Simulation summary

With DFT (r2SCAN), we obtain for Ta11Nb4B20 (Immm, No. 71) a resistivity times mean free path along worst axis of 14.3 ×10⁻¹⁶ Ω m².

With DFT (r2SCAN), we obtain for K2BiInO4 (P2/m, No. 10) a mean electron mass of 0.58 m_e.

Calculations on Pb2YSbO6 (C2/c, No. 15) with DFT (r2SCAN) yield an elastic constant (C46) of 11.6 GPa.

Calculations on Ba6Au5As (Immm, No. 71) with DFT (r2SCAN) yield a wavelength (dip in reflectance) of 410 nm and a reflectance (dip in reflectance) of 21 %.

With DFT (r2SCAN), we obtain for La2Co4AlGe3 (P-4m2) a plasma frequency of 1.90 eV, a rms Fermi velocity of 1.90 ×10⁵ m/s, a resistivity times mean free path of 28.7 ×10⁻¹⁶ Ω m², a lowest plasma frequency of 1.56 eV, a highest plasma frequency of 2.04 eV and a resistivity times mean free path along best axis of 25.6 ×10⁻¹⁶ Ω m².

With r²SCAN+rVV10, we obtain for CaLaBiO (P4/nmm) an energy of formation of -2.20 eV/atom.

Calculations on ZnSeO3 (Pnma) with hybrid DFT (HSE06) yield a calculated band gap of 5.18 eV.

Calculations on VP2O7 (C2/c, No. 15) with r²SCAN+U yield a hole mass (at 4° from c) of 18 m_e.